[GGA-PBEsol] Zr6RhSn (space group #200), Pt-for-Rh substitution, 1 out of 4: substitutional energy = -1.10 eV
[GGA-PBEsol] SrPtAgGa2 (space group Cmme), Au substituting for Ag, 1 in 6: substitutional energy = -0.67 eV
[HSE06] ordered Mg0.25Cd0.5Hg0.25S (space group #121), P-for-S substitution, 1 out of 16 (remark: doubtful: the run may have ended in a false, metastable or unconverged electronic or spin state): substitutional energy = 2.79 eV
[r²SCAN] In3GaPSb3 (space group R3m), Te substituting for P, 1 in 4: substitutional energy = 0.04 eV